DFT results

compound, space group, method, result
InNi2Y, "Pmma, no. 51", r²SCAN, average volume per atom 17.6 Å3/atom
SrNi4Cu, P-6m2, r²SCAN, net spin moment 0.29 Bohr magnetons per atom
Tm2O2(CN2), P-3m1, r²SCAN, ΔEf -2.47 eV per atom
Heusler InAu2Lu, -, GGA-PBE, ΔEf -0.66 eV per atom